Task: estimate the r²SCAN result for CaLaNi₄Ge₂ (space group P-6m2, hexagonal).
Answer: ⟨q_Bader⟩(Ca) 1.40 e, ⟨q_Bader⟩(La) 1.45 e, ⟨q_Bader⟩(Ni) -0.49 e and ⟨q_Bader⟩(Ge) -0.44 e

Task: estimate the r2SCAN+rVV10 result for Ba2InTeS5 (space group Cmc21).
Answer: ⟨q_Bader⟩(Ba) 1.50 e, ⟨q_Bader⟩(In) 1.29 e, ⟨q_Bader⟩(Te) 0.91 e and ⟨q_Bader⟩(S) -1.04 e

Task: estimate the r²SCAN result for Y5MgIn4 (space group P4/mmm).
Answer: ⟨q_Bader⟩(Y) 1.34 e, ⟨q_Bader⟩(Mg) -0.62 e and ⟨q_Bader⟩(In) -1.52 e

Q: What does r2SCAN+rVV10 give for Fr₂TlSbBr₆ (space group Fm-3m, cubic)?
A: The ⟨q_Bader⟩(Fr) is 0.89 e, the ⟨q_Bader⟩(Tl) is 0.67 e, the ⟨q_Bader⟩(Sb) is 1.40 e and the ⟨q_Bader⟩(Br) is -0.64 e.

Q: What does r²SCAN give for ScNiB₄ (space group I4/mmm, tetragonal)?
A: The ⟨q_Bader⟩(Sc) is 1.77 e, the ⟨q_Bader⟩(Ni) is -0.13 e and the ⟨q_Bader⟩(B) is -0.41 e.

Q: What does r²SCAN give for LiScTiO₄ (space group Imma, orthorhombic)?
A: The ⟨q_Bader⟩(Li) is 0.91 e, the ⟨q_Bader⟩(Sc) is 2.07 e, the ⟨q_Bader⟩(Ti) is 2.31 e and the ⟨q_Bader⟩(O) is -1.32 e.

Task: estimate the r²SCAN result for RaGa₂O₄ (space group P6₃22, hexagonal).
Answer: ⟨q_Bader⟩(Ra) 1.68 e, ⟨q_Bader⟩(Ga) 1.92 e and ⟨q_Bader⟩(O) -1.38 e

Q: What does r²SCAN give for V12Fe3Co (space group Pmmm)?
A: The ⟨q_Bader⟩(V) is 0.50 e, the ⟨q_Bader⟩(Fe) is -1.47 e and the ⟨q_Bader⟩(Co) is -1.61 e.

Q: What does r²SCAN give for VRh₅In₄ (space group P4/mmm, tetragonal)?
A: The ⟨q_Bader⟩(V) is 1.22 e, the ⟨q_Bader⟩(Rh) is -0.77 e and the ⟨q_Bader⟩(In) is 0.66 e.

Task: estimate the r²SCAN result for AgGeTaO₅ (space group C2/c, monoclinic).
Answer: ⟨q_Bader⟩(Ag) 0.73 e, ⟨q_Bader⟩(Ge) 2.51 e, ⟨q_Bader⟩(Ta) 3.11 e and ⟨q_Bader⟩(O) -1.27 e

Task: estimate the r²SCAN result for Cu₅ZnAl₄ (space group P4/mmm, tetragonal).
Answer: ⟨q_Bader⟩(Cu) -1.26 e, ⟨q_Bader⟩(Zn) 0.15 e and ⟨q_Bader⟩(Al) 1.53 e

Task: estimate the r²SCAN result for Y₂NiS (space group Cmcm, orthorhombic).
Answer: ⟨q_Bader⟩(Y) 1.62 e, ⟨q_Bader⟩(Ni) -1.54 e and ⟨q_Bader⟩(S) -1.70 e

Q: What does r²SCAN give for Zr (space group Ibam, orthorhombic)?
A: The ⟨q_Bader⟩(Zr) is 0.00 e.

Task: estimate the r2SCAN+rVV10 result for Y2Ag2USe6 (space group P-1).
Answer: ⟨q_Bader⟩(Ag) 0.37 e, ⟨q_Bader⟩(Y) 1.96 e, ⟨q_Bader⟩(U) 1.97 e and ⟨q_Bader⟩(Se) -1.10 e

Task: estimate the r2SCAN+rVV10 result for BiInCl₆ (space group C2, monoclinic).
Answer: ⟨q_Bader⟩(Bi) 1.76 e, ⟨q_Bader⟩(In) 1.74 e and ⟨q_Bader⟩(Cl) -0.58 e

Q: What does r²SCAN give for NaPd₃O₄ (space group Pm-3n, cubic)?
A: The ⟨q_Bader⟩(Na) is 0.88 e, the ⟨q_Bader⟩(Pd) is 0.99 e and the ⟨q_Bader⟩(O) is -0.96 e.